First-principles data

hexagonal Zr$_{2}$CAs (P6$_{3}$/mmc, hexagonal) was studied in HISS, where its density of states within about 0.2 eV of the Fermi level equals 0.366 states/eV per atom.
tetragonal ZrTi$_{2}$InB (P4/mmm, tetragonal) was studied in TM, where its density of states within about 0.2 eV of the Fermi level equals 0.689 states/eV per atom.
Within HISS, tetragonal LaPtIn$_{3}$ (I4mm, tetragonal) (-1% biaxial strain parallel to (001)) is found to have a density of states within about 0.2 eV of the Fermi level of 0.391 states/eV per atom, an energy relative to the unstrained cell of 0.686 meV/atom and a mean in-plane stress, positive in tension of -0.325 GPa.
hexagonal Hf$_{4}$ZnGeC$_{2}$ (P$\bar{6}$m2, hexagonal) (same cell size and shape as Hf$_{4}$AuGeC$_{2}$) was studied in DFT-LDA (remark: doubtful: the average over energy may be far from the value at the Fermi level itself, and can even change the other way), where its density of states within about 0.2 eV of the Fermi level equals 0.468 states/eV per atom.
Within HSE06 hybrid DFT, VRhGa (I4mm) is found to have a density of states within about 0.2 eV of the Fermi level of 0.500 states/eV per atom and a mean Fermi velocity of 4.496 10⁵ m/s.
tetragonal Ti$_{4}$Ru (I4/m, tetragonal) (same cell size and shape as Zr$_{4}$Ru) was studied in optPBE-vdW, where its density of states within about 0.2 eV of the Fermi level equals 1.756 states/eV per atom.
Within LDA (VWN), tetragonal Y$_{2}$S (P4/nmm, tetragonal) (same cell size and shape as Sc$_{2}$S) is found to have a density of states within about 0.2 eV of the Fermi level of 0.762 states/eV per atom.
Within r2SCAN meta-GGA, rhodium nickel indium boride (Rh₂NiInB) (P4/mmm) (remark: doubtful: the average over energy may be far from the value at the Fermi level itself, and can even change the other way) is found to have a density of states within about 0.2 eV of the Fermi level of 0.185 states/eV per atom.